crystal & symmetry & system & functional & remark & result \\
\hline
Ra2ScPtO6 & Fm-3m, #225 & Ni incorporated on the Pt sublattice, 1 out of 4 & HSE06 & - & spin polarization around the Fermi energy -86.07 %; net spin magnetic moment per cell 4 Bohr magnetons; largest atomic spin magnetic moment 0.446 Bohr magnetons \\
TiMoSi & Pnma, #62 & - & PBEsol & - & near-Fermi-level density of states (DOS, window half-width ≈ 0.4 eV) 0.521 states/eV per atom \\
ordered In0.5Ga0.5Se0.5Te0.5 & - & Cd incorporated on the In sublattice in a sheet, 1 out of 9 & PET-OMat-S (machine-learned potential) & - & energy of substitution 0.47 eV \\
PtCl2Br2 & P-1, #2 & S incorporated on the Br sublattice, 1 out of 14 & PBEsol & - & net spin magnetic moment per cell 1 Bohr magnetons; largest atomic spin magnetic moment 0.708 Bohr magnetons \\
BaCa2LaAg4 & R-3m, #166 & neutral Ca antisite on the La site, 32 atoms per supercell & r2SCAN & - & near-Fermi-level density of states (DOS, window half-width ≈ 0.4 eV) 0.681 states/eV per atom \\
CaY2Au3 & P4/mmm & - & PBEsol & - & ΔEf -0.83 eV/atom \\
IrO2 & P42/mnm & Se substituting for Ir, 25% Se & r2SCAN & doubtful & average distance from the impurity site to the 6 nearest atoms 2.015 Å; volume change per atom 1.893 % \\
CuPtNi2Al4 & C2/m, #12 & - & HSE06 & - & cell volume per atom 12.8 Å³ per atom \\
CuBC4N4 & P-43m, #215 & Ir incorporated on the Cu sublattice, 1 out of 4 & r²SCAN+SOC & - & theoretical largest gap near EF 2.683 eV; theoretical ε(lowest unoccupied) − ε(highest occupied) 2.683 eV \\
Ti5Ru3 & P4/mmm, #123 & (110) slab, d_slab = 10.8 Å & LDA & - & work function 4.11 eV \\
Sc6Rh5Ge & Immm, #71 & (001) slab, d_slab = 6.8 Å & HSE06 & - & theoretical energy band gap 0.00 eV \\
ordered Si0.5Ge0.25Sn0.25 & Imm2, #44 & - & HSE06 & - & near-Fermi-level density of states (DOS, window half-width ≈ 0.4 eV) 0.019 states/eV per atom \\
Ba2Cu3O5 & Cmmm & (100) surface, 5.9 Å film & PBEsol & - & near-Fermi-level density of states (DOS, window half-width ≈ 0.2 eV) 0.367 states/eV per atom \\
LaRhSn2 & R-3m, #166 & Ag incorporated on the Rh sublattice, 1 out of 8 & MS1 & doubtful: it includes the strain energy of another functional's geometry & energy of substitution 0.85 eV \\
Mn3FeCoPd2Ni & C2/m & - & HISS & - & magnetic moment per atom 2.42 μB/atom \\
YHBrI & P63mc, #186 & sheet, 1L & r²SCAN+rVV10 & doubtful & E_vac − E_CBM 2.53 eV \\